Relaxed structures from a DFT study of a free-standing (110) film of 3 cation layers cut from rock salt (Fm-3m) AlN; bare

They can include metastable forms, forms that only their symmetry keeps from distorting, and reference structures, such as a clean host or a free molecule. Many lattices were held, and may come from another functional. Learned potentials proposed many of the starting structures, and made any amorphous part.

A film (3 Al and 3 N atoms), relaxed in r2SCAN+rVV10:
6
Lattice="2.8496 0 0 0 4.0299 0 0 0 17.3" pbc="T T F"
N 0.24 0.819 6.976
Al 1.665 1.828 7.138
N 1.664 2.876 8.65
Al 0.24 3.988 8.65
Al 1.664 1.828 10.162
N 0.24 0.819 10.324
